DFT results

cubic Si (Fd-3m, cubic), Cd_Si at the 90° Shockley partial, Burgers vector 1/6⟨112⟩, line along ⟨110⟩, glide plane (111), core structure: glide set, with the single-period reconstruction, one defect per 15.4 Å of line | r2SCAN meta-GGA (remark: this method missed its lab check) | dislocation binding energy with the Fermi level at the middle of the band gap, positive if attractive, defect charge -1 in the bulk and 0 at the dislocation core 1.29 eV | binding energy to the dislocation in charge state 0 (positive = attractive) 1.38 eV | binding energy to the dislocation in charge state -1 (positive = attractive) 1.07 eV | binding energy to the dislocation in charge state -2 (positive = attractive) 0.99 eV
InP (F-43m), As on In's site at the In core of the 30° Shockley partial, Burgers vector 1/6⟨112⟩, line along ⟨110⟩, glide plane (111), core structure: glide set, with its core atoms paired along the line, one defect per 16.7 Å of line | r2SCAN meta-GGA (remark: this method missed its lab check in Si; includes the potential of a charged line, which depends on the cell) | binding energy to the dislocation, positive if they attract, Fermi level 65% of the way up the gap, charge +2 at the core and +1 in the bulk 1.64 eV | binding energy to the dislocation in charge state +2 (positive = attractive) 2.00 eV | binding energy to the dislocation in charge state +1 (positive = attractive) 1.48 eV